Formula	System	Method	Remark	Hf 4f7/2 chemical shift referenced to the substrate's own Hf 4f7/2 line [eV]
hydroxylated (1̄11) surface of monoclinic HfO₂ with 2.3 terminal and 2.3 bridging OH groups per nm²	Hf atom (bonded to 4 Br, and to 2 O of the surface) of intact adsorbed HfBr4, coverage 0.76 × 10¹⁴ cm⁻²	HSE06 ΔSCF on r2SCAN+rVV10 geometries	its lab check passed, but had no case like this; at best metastable, as a reacted form is lower; a bond of the surface opens; less sure for a transition metal in a compound	0.82